DFT results

When tetragonal Rh2WO6 (space group P4_2/mnm) is calculated with r²SCAN, the calculated electronic band gap Eg with SOC included is 0.00 eV.

We ran r²SCAN on the tetragonal Yb2MgSi2 (100) surface (space group P4/mbm) (half a layer of Mg termination above Si) and found that its vertical relaxation of surface magnesium (negative towards the centre of the slab) is -0.16 Å.

When Pb vacancy in PbTiO3 (space group C2/c) is calculated with HSE06 (remark: further charges may be stable), the (2+/2−) transition level above the valence band is 1.09 eV and the (2+/2−) transition level below the conduction band is 2.76 eV.

We ran r²SCAN on the hexagonal YCo4B (10-11) surface (space group P6/mmm) (half a layer of Y termination above Co) and found that its mean in-plane tensile surface stress is 0.9 N/m.

We ran r²SCAN with HSE06 band edges on In incorporated on the Ti sublattice in rutile (titanium dioxide) (remark: further charges may be stable) and found that its unpaired-spin count for q = 0 is 1 and its unpaired-spin count for q = -1 is 0.00.

We ran r²SCAN on Y at infinite dilution in monoclinic Ni3PtSi4 (space group P2_1/m) (remark: it replaces Si) and found that its enthalpy of dissolution per solute atom at saturation is 3.20 eV and its ΔV is 12.8 Å³ per solute atom.

When the B1 lanthanum bismuthide (110) surface (half a layer of LaBi termination above LaBi) is calculated with r²SCAN+rVV10, the E_vac − EF is 3.8 eV.

When the monoclinic CsMoO2(NO3)3 (10-1) surface (space group C2) (2 O termination above O (out of ON), ON, N (out of ON) and O, from the bulk band edges) is calculated with HSE06, the E_vac − E_VBM is 9.4 eV.

When the orthorhombic LaBiAl2O6 (130) surface (space group Imm2) (half a layer of LaO termination above O, from the bulk band edges) is calculated with r²SCAN, the electron affinity χ is 1.9 eV.

When the trigonal KCaBe2(BO3)2F (0001) surface (space group P-31c) (Be termination above BO3 and, on the other side, KF termination above Be) is calculated with r²SCAN, the avg. surface energy γs is 0.37 J/m^2 and the half the trace of the mean surface stress tensor (tensile positive) is 0.2 N/m.

When the orthorhombic Sn3BiAs4 (201) surface (space group Cmmm) (Sn3BiAs4 termination above Sn3BiAs4) is calculated with r²SCAN+rVV10, the vertical relaxation of surface tin (negative towards the centre of the slab) is -0.17 Å and the vertical relaxation of surface bismuth (negative towards the centre of the slab) is -0.04 Å.

We ran r²SCAN+rVV10 on the tetragonal LaSbTe (100) surface (space group P4/nmm) (LaSbTe termination above LaSbTe) and found that its surface formation energy is 0.9 J/m^2.

When Zn vacancy in Zn2Sn2As3P (space group C2) is calculated with HSE06 (remark: further charges may be stable), the (2+/2−) transition level above the valence band is 0.32 eV and the (2+/2−) transition level below the conduction band is 0.64 eV.

When a complex of Cu in an interstitial position and Al incorporated on the Si sublattice in quartz (silica) (space group P3_221) is calculated with HSE06, the binding energy (Al_Si (q = -1) + Cu_i (q = +2) → (Al_Si-Cu_i) (q = +1), energy released on pairing) is 2.72 eV and the binding energy (Al_Si (q = -1) + Cu_i (q = +1) → (Al_Si-Cu_i) (q = 0), energy released on pairing) is 1.46 eV.

We ran r²SCAN with HSE06 band edges on Cl incorporated on the O sublattice in monoclinic K5Y2Si4O13F (space group P2_1/m) (site 2e at 0.72 0.25 0.49, in the growth that favours it most) and found that its formation energy at the VBM for charge state +1 is -1.52 eV, its formation energy at the VBM for charge state 0 is 3.56 eV and its formation energy at the VBM for charge state -1 is 7.92 eV.

We ran r²SCAN on the (110) surface of ZrHg3 (space group Pm-3m) (ending in ZrHg over 2 Hg) and found that its E_vac − EF is 3.7 eV.